DFT results

- InAl2Ga2Sb5 (space group Imm2): r2SCANh (remark: doubtful: it includes the strain energy of another functional's geometry) energy of mixing from InAl4Sb5 and InGa4Sb5 in the Imm2 structure 2.968 meV/atom
- InAl3GaSb5 (space group Cm): HSE06 (remark: doubtful: it includes the strain energy of another functional's geometry) energy of mixing from InAl4Sb5 and InGa4Sb5 in the Imm2 structure 1.001 meV/atom